Calculated properties

GaP(001)-(2×2), H-covered, reaction H* → H(g) (desorption of a radical) at a surface P atom, one hydrogen atom per dimer, 1.18 nm² surface cell
functional: HSE06-D3(BJ)//r2SCAN+rVV10
remark: not checked against measurements
reaction energy for desorption: 3.47 eV